Simulation summary

compound; space group; system; method; result
WAlO4 (tungsten aluminum oxide); C2/m, No. 12; +1% biaxial strain in the (001) plane; DFT-r2SCAN; "strain energy 2.666 meV/atom; avg. in-plane stress (+ = tension) 4.267 GPa"
intermetallic CaLiSn; I4/mmm, No. 139; -; DFT-r2SCAN; mean density of states in a window of roughly ±0.2 eV centred on EF 0.487 states/eV per atom